DFT results

| Compound | Symmetry | Functional | Bulk modulus [GPa] |
|---|---|---|---|
| GaZn₂Rh₄Mg | P4/mmm | r2SCAN | 179 |